- GaSb (F-43m), B on Ga's site at the Ga core of the 90° Shockley partial, Burgers vector 1/6⟨112⟩, line along ⟨110⟩, glide plane (111), core structure: glide set, with the double-period reconstruction, one defect per 17.3 Å of line: HSE06 on r2SCAN geometries (remark: the same calculation in r2SCAN missed its lab check in Si; an electronic state is unsure) binding energy to the dislocation (positive if they attract, charge 0) 0.46 eV
- SiC (silicon carbide) (#216), substitutional Mg on the Si site at the C core of the Lomer edge dislocation, Burgers vector 1/2⟨110⟩, line along ⟨110⟩, glide plane (001), core structure: 5/7 ring, one defect per 12.3 Å of line: HSE06 on r2SCAN geometries (remark: the same calculation in r2SCAN missed its lab check in Si; the crystal between the cell's cores is strongly sheared) binding energy to the dislocation (positive if they attract, Fermi level 0.34 eV above the valence band) 1.86 eV, binding energy to the dislocation (positive if they attract, Fermi level 2.18 eV above the valence band) 2.58 eV
- Ge (Fd-3m), Pb on Ge's site at the perfect screw dislocation, Burgers vector 1/2⟨110⟩, line along ⟨110⟩, core structure: glide set, reconstructed with a double period, one defect per 16.1 Å of line: HSE06 on r2SCAN geometries (remark: the same calculation in r2SCAN missed its lab check in Si; the clean core has a lower form, which was corrected for; an electronic state is unsure) binding energy to the dislocation (positive if they attract, charge 0) 0.32 eV
- Si (silicon) (#227), Re dopant on the Si lattice site at the Shockley partial with 90° between its line and Burgers vector, Burgers vector 1/6⟨112⟩, line along ⟨110⟩, glide plane (111), core structure: glide set, with the single-period reconstruction, one defect per 15.4 Å of line: r2SCAN (remark: this method missed its lab check) binding energy to the dislocation (positive if they attract, charge -1) 1.09 eV, binding energy to the dislocation (positive if they attract, charge 0) 1.24 eV
- GaAs (gallium(III) arsenide) (#216), iron on the gallium sublattice at the Ga-core Lomer dislocation, Burgers vector 1/2⟨110⟩, line along ⟨110⟩, glide plane (001), core structure: 5/7 ring, one defect per 16.0 Å of line: HSE06 on r2SCAN geometries (remark: the same calculation in r2SCAN missed its lab check in Si; may be much too strong, as the cell's other dislocations add to the shear; the crystal between the cell's cores is strongly sheared) binding energy to the dislocation (positive if they attract, charge 0) 0.24 eV
- InP (indium(III) phosphide) (#216), Si on P's site at the In core of the perfect 60° dislocation, Burgers vector 1/2⟨110⟩, line along ⟨110⟩, glide plane (111), core structure: glide set, with a 5/7 ring and a single period, one defect per 16.7 Å of line: r2SCAN (remark: this method missed its lab check in Si; includes the potential of a charged line, which depends on the cell) binding energy to the dislocation (positive if they attract, charge -1) 0.70 eV
- Nb (niobium metal) (#229), interstitial niobium atom at the 1/2⟨111⟩ edge dislocation, 1/2⟨111⟩(110) slip system, dislocation line along ⟨112⟩, one defect every 8.0 Å along the dislocation: PBEsol (remark: the same calculation in r2SCAN missed its lab check in other metals; may not be converged with the cell's size) binding energy to the dislocation (positive if they attract) 3.36 eV
- AlN (P63mc), O on N's site at the threading edge (a-type) dislocation, Burgers vector 1/3⟨11-20⟩, line along [0001], glide plane (1-100), core structure: 4 ring, one defect per 10.0 Å of line: dielectric-dependent r2SCAN hybrid on r2SCAN geometries (remark: the same calculation in r2SCAN missed its lab check in Si; the clean core has a lower form, which was corrected for) binding energy to the dislocation (positive if they attract, charge +1) 1.50 eV
- ZnTe (zinc telluride) (#216), Na_i at the core of the undissociated screw dislocation, 1/2⟨110⟩ Burgers vector, ⟨110⟩ line direction, most stable core configuration found, defect spacing 17.3 Å along the line: dielectric-dependent r2SCAN hybrid on r2SCAN geometries (remark: the same calculation in r2SCAN missed its lab check in Si; the core shifts or is rebuilt, so it depends on the defects' spacing) binding energy to the dislocation (positive if they attract, charge +1) 0.63 eV
- AlSb (aluminum antimonide) (#216), Te_Sb substitutional defect at a 30° Shockley partial with Sb core, Burgers vector 1/6⟨112⟩, line along ⟨110⟩, glide plane (111), core structure: glide set, with its core atoms paired along the line, one defect per 17.5 Å of line: r2SCAN (remark: this method missed its lab check in Si; the core shifts or is rebuilt, so it depends on the defects' spacing; includes the potential of a charged line, which depends on the cell) binding energy to the dislocation (positive if they attract, Fermi level at mid-gap, charge -1 at the core and +1 in the bulk) 1.02 eV, binding energy to the dislocation (positive if they attract, charge +1) -0.04 eV
- CdTe (F-43m), interstitial Ag at the Cd core of the 30° Shockley partial, Burgers vector 1/6⟨112⟩, line along ⟨110⟩, glide plane (111), core structure: glide set, unreconstructed, one defect per 18.5 Å of line: r2SCAN (remark: this method missed its lab check in Si; only the best place tried, as it's hardly bound or is repelled; includes the potential of a charged line, which depends on the cell) binding energy to the dislocation (positive if they attract, charge +1) -0.17 eV